Calculated properties

At the HSE06+D3(BJ) level, Se$_{2}$SnTe$_{2}$Zr (space group P2/m) shows a calculated band gap of 0.00 eV.
According to DFT-LDA, HfK$_{2}$O$_{6}$Ta (space group P4/mmm) has an average DOS within approximately ±0.2 eV of the Fermi level of 0.532 states/eV per atom.
At the HSE level, Ge$_{2}$Lu$_{2}$Zn (space group Immm) shows a mean atomic volume of 20.2 Å³/atom.
According to HSE, Co$_{2}$In$_{3}$Mn (space group P4/mmm) has a net magnetization of 1.34 μ_B/atom.